Computed values

Q: What does GGA-PBE give for a sheet of HfSnS2Se2 (uniaxial strain ε_yy = +2%, y in-plane and ⊥ shortest lattice vector)?
A: The energy relative to the unstrained cell is 2.225 meV/atom and the uniaxial stress, positive in tension is 0.835 N/m.

Task: estimate the r²SCAN+rVV10 result for paraelectric SbSI (uniaxial ε_[010] = +2.4%, ε_⊥ = 0).
Answer: energy relative to the unstrained cell 3.244 meV/atom and uniaxial stress, positive in tension 1.455 GPa

Q: What does vdW-DF give for ordered HgS0.5Se0.5 in P3m1, #156 (uniaxial ε_[0001] = +2%, ε_⊥ = 0)?
A: The energy relative to the unstrained cell is 2.688 meV/atom and the uniaxial stress, positive in tension is 1.434 GPa.

Task: estimate the WC result for rhombohedral BaTiO3 ((0001) in-plane biaxial strain of +4.5%, no out-of-plane cell relaxation).
Answer: energy relative to the unstrained cell 45.42 meV/atom and mean in-plane stress, positive in tension 11.42 GPa

Q: What does SevenNet-0+D3(BJ) (machine-learned potential) give for ordered Ba0.5Sr0.5TiO3 in Cm, #8 (-0.5% [010] uniaxial strain)?
A: The energy relative to the unstrained cell is 0.202 meV/atom and the uniaxial stress, positive in tension is -1.031 GPa.

Task: estimate the PET-OMat-S (machine-learned potential) result for famatinite Ga0.75Al0.25As (under biaxial strain of +0.5% in the (100) plane).
Answer: energy relative to the unstrained cell 0.367 meV/atom and mean in-plane stress, positive in tension 0.501 GPa

Q: What does PET-OMat-S (machine-learned potential) give for ordered Ge0.75Si0.25 in P-4m2, #115 (under +1.5% shear between [100] and [001])?
A: The energy relative to the unstrained cell is 1.037 meV/atom and the shear stress is 0.926 GPa.

Task: estimate the PBE+D3(BJ) result for BiI3 in P-3, #147 (under biaxial strain of +2.4% in the (0001) plane).
Answer: energy relative to the unstrained cell 3.720 meV/atom, mean in-plane stress, positive in tension 0.524 GPa and hole mass (harmonic mean over directions) 1.581 m_e

Q: What does PET-MAD-S 1.6 (machine-learned potential) give for HfVSiGe in Pmm2 (+2.4% biaxial strain in the (001) plane) (remark: doubtful: it relaxed to a cell whose proportions differ from the given one's by over 8%)?
A: The energy relative to the unstrained cell is 4.815 meV/atom and the mean in-plane stress, positive in tension is 2.296 GPa.

Q: What does PET-OMAD-S (machine-learned potential) give for ordered Ga0.75Al0.25P in Amm2, #38 (under biaxial strain of +2% in the (001) plane)?
A: The energy relative to the unstrained cell is 5.835 meV/atom and the mean in-plane stress, positive in tension is 2.274 GPa.

Q: What does MEAM (force field) give for CoCu in Pmm2, #25 (under biaxial strain of -1.5% in the (001) plane)?
A: The energy relative to the unstrained cell is 4.217 meV/atom and the mean in-plane stress, positive in tension is -4.117 GPa.

Q: What does CHGNet 0.3.0 (machine-learned potential) give for a sheet of TaSnS4 (uniaxial strain ε_yy = +0.75%, y in-plane and ⊥ shortest lattice vector)?
A: The energy relative to the unstrained cell is 0.195 meV/atom and the uniaxial stress, positive in tension is 0.182 N/m.

Task: estimate the vdW-DF-cx result for ordered InP0.25As0.75 in Pmm2, #25 (under biaxial strain of -2.4% in the (001) plane).
Answer: energy relative to the unstrained cell 7.713 meV/atom and mean in-plane stress, positive in tension -1.887 GPa

Task: estimate the DFT-LDA result for ordered Sc0.5Al0.5N in R-3m, #166 ((0001) in-plane biaxial strain of +2%, no out-of-plane cell relaxation) (remark: doubtful).
Answer: energy relative to the unstrained cell 13.96 meV/atom

Q: What does MACE-MPA-0 (machine-learned potential) give for Fe3GeS4O in P-6m2, #187 (under biaxial strain of -1.2% in the (0001) plane)?
A: The energy relative to the unstrained cell is 2.166 meV/atom and the mean in-plane stress, positive in tension is -1.657 GPa.

Task: estimate the GGA-PBE result for ordered Cd0.5Hg0.5S0.75Se0.25 in P3m1, #156 (under biaxial strain of -2% in the (10-10) plane).
Answer: energy relative to the unstrained cell 4.624 meV/atom and mean in-plane stress, positive in tension -1.373 GPa

Q: What does PET-OMat-S (machine-learned potential) give for LiDyPd4 in F-43m, #216 (under biaxial strain of -0.75% in the (001) plane)?
A: The energy relative to the unstrained cell is 0.712 meV/atom and the mean in-plane stress, positive in tension is -0.890 GPa.

Q: What does DFT-LDA give for altaite (PbTe) (uniaxial ε_[001] = +2.4%, ε_⊥ = 0)?
A: The energy relative to the unstrained cell is 7.259 meV/atom and the uniaxial stress, positive in tension is 2.842 GPa.

Task: estimate the DFT-LDA result for TlSe-type In0.5Ga0.5Se (under biaxial strain of -4.5% in the (100) plane).
Answer: energy relative to the unstrained cell 27.72 meV/atom and mean in-plane stress, positive in tension -4.339 GPa

Q: What does MACE-MPA-0 (machine-learned potential) give for CoNi3GeSi3 in Pm, #6 (under biaxial strain of -1.2% in the (001) plane)?
A: The energy relative to the unstrained cell is 2.900 meV/atom and the mean in-plane stress, positive in tension is -3.195 GPa.

Q: What does GGA-PBEsol give for ordered Ge0.5Si0.5O2 in Cmmm, #65 (uniaxial ε_[001] = +2.4%, ε_⊥ = 0)?
A: The energy relative to the unstrained cell is 8.744 meV/atom and the uniaxial stress, positive in tension is 13.58 GPa.

Q: What does GGA-PBE give for RhCo3Si4 in R3 (+2.4% biaxial strain in the (0001) plane, other dimensions held)?
A: The energy relative to the unstrained cell is 18.20 meV/atom and the mean in-plane stress, positive in tension is 10.13 GPa.

Task: estimate the GGA-PBEsol result for Pb3SSe2 in C2/m, #12 (under biaxial strain of +2.4% in the (001) plane) (remark: doubtful: it relaxed to a cell whose proportions differ from the given one's by over 8%).
Answer: energy relative to the unstrained cell 7.479 meV/atom and mean in-plane stress, positive in tension 1.750 GPa

Q: What does SevenNet-l3i5+D3(BJ) (machine-learned potential) give for Ag2ZnSnS4 in I-42m (+1.8% shear strain between [110] and [001])?
A: The energy relative to the unstrained cell is 0.452 meV/atom and the shear stress is 0.362 GPa.